Calculated properties

| Crystal | Space group | Functional | Absorption of a small sphere in water (400 to 700 nm) [μm²/μm³] | Absorption of a small sphere in water (700 to 1350 nm) [μm²/μm³] |
|---|---|---|---|---|
| Ni₈GaP₂ | P1̄, No. 2 | r2SCAN | 18 | 5.2 |
| Co₂ZnAl | P4/mmm, No. 123 | r2SCAN | 17 | 5.0 |
| LaMgZn2Ge2 | P-3m1 | r2SCAN | 12 | 5.6 |
| Pd₅Zn₂P | Pbam, No. 55 | r2SCAN | 18 | 4.8 |
| Ba2AgZn3Bi4 | P-4m2 | r2SCAN+rVV10 | 13 | 6.4 |
| Sc₅TiCu₆ | Immm, No. 71 | r2SCAN | 24 | 8.5 |
| Ru₂AlSn | P4/mmm, No. 123 | r2SCAN | 13 | 12 |
| Ba2MgSn3 | Cm | r2SCAN | 13 | 4.8 |
| YCu₂Zn₄ | I4/mmm, No. 139 | r2SCAN | 15 | 5.4 |
| PtAlO₂ | P6₃/mmc, No. 194 | r2SCAN | 22 | 6.1 |
| BaSrSb₂ | Cm, No. 8 | r2SCAN+rVV10 | 9.0 | 3.3 |
| Mg₆AgZn | I4/mmm, No. 139 | r2SCAN | 5.4 | 1.6 |
| IrIBr₆ | C2/m, No. 12 | r2SCAN+rVV10 | 12 | 11 |
| Zr₆RhAs₂ | P6̄2m, No. 189 | r2SCAN | 15 | 3.9 |
| Ba₂EuO₄ | I4/mmm, No. 139 | r2SCAN | 21 | 5.8 |
| SrCaLa₂In₄ | R3̄m, No. 166 | r2SCAN | 22 | 5.6 |
| Ca₂ZnAl₆ | C2/m, No. 12 | r2SCAN | 9.7 | 3.5 |
| HfZr₂Ni₉ | P4/mmm, No. 123 | r2SCAN | 7.7 | 1.5 |
| Ca₃Au₃Sn₂ | Cmcm, No. 63 | r2SCAN | 24 | 6.8 |
| MgIr₃Ga₂ | P4/mmm, No. 123 | r2SCAN | 16 | 8.1 |
| IrPtZn₆ | Fmmm, No. 69 | r2SCAN | 16 | 4.2 |
| Pd₉Cu₂Zn | P4/mmm, No. 123 | r2SCAN | 17 | 3.7 |
| Ni₂Cu₂Zn | C2/m, No. 12 | r2SCAN | 18 | 5.1 |
| TaNb₅Rh₂ | P4̄m2, No. 115 | r2SCAN | 9.2 | 2.7 |